[r2SCAN+rVV10] Rb6InP3 (P1): mean Bader charge (Rb) = 0.72 e, mean Bader charge (In) = 0.53 e, mean Bader charge (P) = -1.61 e
[r²SCAN] AgAu6Zn6 (P6/mmm): mean Bader charge (Ag) = 0.31 e, mean Bader charge (Au) = -0.51 e, mean Bader charge (Zn) = 0.46 e
[r2SCAN+U] GaNbVO6 (P42nm): mean Bader charge (Ga) = 2.05 e, mean Bader charge (Nb) = 2.92 e, mean Bader charge (V) = 2.26 e, mean Bader charge (O) = -1.20 e
[r2SCAN+U] Rb2LiUCl6 (Fm-3m): mean Bader charge (Rb) = 0.90 e, mean Bader charge (Li) = 0.92 e, mean Bader charge (U) = 2.10 e, mean Bader charge (Cl) = -0.80 e
[r2SCAN+rVV10] C20H32Cl2MnN4O12 (P-1): mean Bader charge (N) = -0.72 e, mean Bader charge (H) = 0.38 e, mean Bader charge (Mn) = 1.60 e, mean Bader charge (C) = 0.17 e, mean Bader charge (O) = -1.07 e, mean Bader charge (Cl) = -0.76 e
[r²SCAN] ScCo6Ge6 (Imm2): mean Bader charge (Sc) = 1.57 e, mean Bader charge (Co) = -0.19 e, mean Bader charge (Ge) = -0.08 e
[r²SCAN] Y2Pd4Al3 (Cmce): mean Bader charge (Y) = 1.73 e, mean Bader charge (Pd) = -1.93 e, mean Bader charge (Al) = 1.42 e
[r²SCAN] Y11Si10 (I4/mmm): mean Bader charge (Y) = 1.57 e, mean Bader charge (Si) = -1.73 e